aqueous [VO(H3SiO4)2(H2O)3]⁺ (distorted octahedral, singlet, ligand bound by 2 O, protonated at O ×6; ligand, in any protonation state: silicate) was studied in ωB97M-V/SMD//B3LYP-D4 with no outer waters, where its IAO net charge q(V) equals 1.50 e, its mean IAO partial charge per coordinated H3SiO4 equals -0.30 e, its net charge on the oxo O atom from IAO population analysis equals -0.37 e, its ⟨q_IAO⟩ of the H₂O ligands equals 0.16 e and its most positive IAO partial charge among the hydrogen atoms equals 0.453 e.